Computed values

| compound | space group | case | method | remark | result |
|---|---|---|---|---|---|
| C7H5N3S6 | P-1 | - | LDA | doubtful: it includes the strain energy of another functional's geometry | ΔHf 0.12 eV atom⁻¹ |
| Cu3AgGe2S4Se2 | P1 | - | r²SCAN | - | ΔHf -0.35 eV atom⁻¹ |
| Ba2YZrO6 | C2/m | ε_biax = +1.5% in the (010) plane | r²SCAN | - | lattice parameter along the a axis 10.68 Å; b 5.999 Å; unit cell dimension c 6.201 Å; crystallographic density Dx 5.649 g/cm^3; mean distance to the closest neighbouring atom 2.256 Å; smallest first-neighbour distance of zirconium 2.100 Å |
| palladium(II) chloride | Pa-3 | - | HSE | - | computed band gap 0.00 eV |